formula  symmetry  method  modulus of rigidity (G) [GPa]  Young's modulus [GPa]
trigonal silver indium sulfide  P3m1  r2SCAN  17  47
rhombohedral Cu₃Co₃S₈  R3̄m  r2SCAN  43  116
rhombohedral NiRhO₃  R3̄  r2SCAN  84  224
monoclinic SrBiFeTiO₆  Pc  r2SCAN  50  130